Calculated properties

Hf3Ni2Si4 (space group C2/m), Al substituting for Si (3-fold site), 1 in 12
functional: LDA
remark: doubtful: it includes the strain energy of another functional's geometry
ΔE_sub: 0.75 eV

Sr3AsClBr2 (space group P4/mmm, tetragonal), I at the Br position (I_Br), site fraction 1/8
functional: PET-OMat-S (machine-learned potential)
ΔE_sub: 0.83 eV

Rb2FeSe2O6 (space group R-3m, rhombohedral), Cu at the Fe position (Cu_Fe), site fraction 1/4
functional: r2SCAN+rVV10
remark: doubtful: it includes the strain energy of another functional's geometry
ΔE_sub: 1.13 eV

černýite (Cu2CdSnS4), Pd at the Sn position (Pd_Sn), site fraction 1/4
functional: GGA-PBEsol
ΔE_sub: 1.59 eV

ordered As2S1.5Te1.5, Bi at the Te position (Bi_Te) (6-fold site) in a sheet, site fraction 1/6
functional: PBEsol+D3(BJ)
remark: doubtful: it includes the strain energy of another functional's geometry
ΔE_sub: 0.86 eV

SrMgNiGa (space group R3m, rhombohedral), Ba at the Sr position (Ba_Sr), site fraction 1/8
functional: HSE06
ΔE_sub: 0.13 eV

Ru2NiCuAl4 (space group Cm, monoclinic), Pt at the Ni position (Pt_Ni), site fraction 1/4
functional: PET-OMat-S (machine-learned potential)
ΔE_sub: -0.76 eV

Nb5Mo (space group P4/mmm, tetragonal), Mn at the Nb position (Mn_Nb) (site 1 of 3), site fraction 1/20
functional: GGA-PBEsol
ΔE_sub: 0.01 eV

ScAg3Zn2 (space group P63/mmc), W substituting for Sc, 1 in 6
functional: GGA-PBEsol
ΔE_sub: 3.41 eV

LaH6P3O12 (space group P3, trigonal), As at the P position (As_P), site fraction 1/9
functional: rVV10
remark: doubtful: it includes the strain energy of another functional's geometry
ΔE_sub: 4.05 eV

ZnMoO4 (space group C2/m, monoclinic), N at the O position (N_O) (site 3 of 5), site fraction 1/16
functional: HSE06
ΔE_sub: 4.70 eV

AlB2-type ScB2 (space group P6/mmm), P substituting for B, 1 in 16
functional: GGA-PBEsol
ΔE_sub: -0.39 eV

FeRhCo2 (space group I-4m2, tetragonal), Mn at the Rh position (Mn_Rh), site fraction 1/8
functional: GGA-PBEsol
remark: doubtful
ΔE_sub: -0.30 eV

CdAl2SnO6 (space group P-3m1), Ag substituting for Cd, 1 in 4
functional: GGA-PBEsol
remark: doubtful: it relaxed to a cell whose proportions differ from the given one's by over 8%
ΔE_sub: 2.43 eV

Ta3Ni (space group Pm-3n), Sc substituting for Ta, 1 in 24
functional: GGA-PBEsol
ΔE_sub: 0.08 eV

RuNiGaAl (space group Pmmm, orthorhombic), Sn at the Al position (Sn_Al), site fraction 1/8
functional: optB88-vdW
remark: doubtful: it includes the strain energy of another functional's geometry
ΔE_sub: 2.71 eV

KNCO (space group R3m, rhombohedral), Si at the N position (Si_N), site fraction 1/16
functional: GGA-PBEsol
ΔE_sub: 4.43 eV

ordered SnS1.5Te0.5 (space group P1, triclinic), Se at the Te position (Se_Te) (site 1 of 2), site fraction 1/4
functional: r2SCAN+D3(BJ)
ΔE_sub: -0.59 eV

IrMoO5 (space group Amm2, orthorhombic), Ta at the Ir position (Ta_Ir), site fraction 1/4
functional: LDA
remark: doubtful: it includes the strain energy of another functional's geometry
ΔE_sub: -7.68 eV

Fe7Co2 (space group P-3m1, trigonal), Au at the Fe position (Au_Fe) (next to 4 Co and 4 Fe), site fraction 1/28
functional: r²SCAN
remark: doubtful
ΔE_sub: 1.03 eV

ordered Ge0.7Si0.3 (space group I-4m2, tetragonal), Sb at the Ge position (Sb_Ge) (site 3 of 4), site fraction 1/21
functional: r²SCAN
ΔE_sub: 1.15 eV

Cr3C2 (space group Cmcm, orthorhombic), W at the Cr position (W_Cr) (site 1 of 2), site fraction 1/18
functional: r²SCAN
ΔE_sub: 0.67 eV

Ru2CoAl3 (space group P-3m1, trigonal), Ni at the Ru position (Ni_Ru), site fraction 1/12
functional: LDA
remark: doubtful: it includes the strain energy of another functional's geometry
ΔE_sub: -0.44 eV

ZrSn3S6Se2 (space group P3m1, trigonal), P at the S position (P_S) (site 4 of 6), site fraction 1/18
functional: MACE-MPA-0+D3(BJ) (machine-learned potential)
ΔE_sub: 1.80 eV